PdSeS [P212121], N substituting for S, 25% N / PBEsol (remark: doubtful) / lattice parameter c 7.097 Å
W3MoO12 [Cm], N substituting for O (site 6 of 7), 8.33% N / r2SCAN / lattice parameter c 3.897 Å
Ge2 Sb1 Te5 Y1 [P3m1, No. 156], As-for-Te substitution (next to 3 Sb), 5% As substitution / rev-vdW-DF2 (remark: doubtful) / lattice parameter c 17.33 Å
O9 Re2 W1 [P4/mmm, No. 123], N-for-O substitution (site 1 of 4), 11.1% N substitution / r2SCAN (remark: doubtful) / lattice parameter c 11.96 Å / average bond length at the dopant site (2 nearest neighbors) 1.955 Å / ΔV_atom/V_atom 4.206 %